With PBEsol, we obtain for Zn2SeS [Cm, No. 8] a max. Γ phonon freq. (computed cell) of 317.7 cm⁻¹ and a mixing energy relative to ZnS and ZnSe in the P63mc structure of 5.089 meV/atom.
With bond-order (force field), we obtain for zinc-blende cadmium(II) selenide [F-43m, No. 216] (remark: without LO-TO splitting) a highest-frequency Γ mode without LO–TO splitting of 226 cm⁻¹. When it is measured, the zone-centre TO phonon is 169 cm⁻¹ (zincblende, 300 K).
Calculations on Pb3MgSe2Te2 [R3m, No. 160] with r2SCANh+SOC (remark: doubtful: the step to a band edge, which was taken from another method's bands, may not hold here) yield a calculated Eg of 0.6 eV.
With PBEsol, we obtain for BaSrO2 [Pmma, No. 51] a mean atomic volume of 18 Å3/atom.
Calculations on Cu3Au-type TiZn3 with PBEsol yield a bulk elastic modulus of 118 GPa.
Calculations on chalcopyrite MgSiAs2 [I-42d] (+3.6% shear strain between [001] and [100]) with r2SCAN yield a lowest q = 0 optical phonon frequency ν_opt (minus sign if imaginary) of 85.79 cm⁻¹, an ε∞ (isotropic average) of 8.732 and a directionally averaged long-wavelength refractive index of 2.955.
Calculations on SrN3I [P21/m, No. 11] with r2SCAN+D3(BJ) yield a lowest q = 0 optical phonon frequency ν_opt (minus sign if imaginary) of 54.01 cm⁻¹, an ε∞ (isotropic average) of 3.583 and a directionally averaged long-wavelength refractive index of 1.893.
Calculations on VRh3 [Pm-3m, No. 221] (ε_[111] = -1.5%, uniaxial) with r2SCAN yield a DOS within ~0.2 eV of EF of 0.549 states/eV per atom, a mean magnitude of the group velocity on the Fermi surface of 5.156 10⁵ m/s, an E_strained − E_unstrained of 4.931 meV/atom and a uniaxial stress (tension positive) of -7.909 GPa.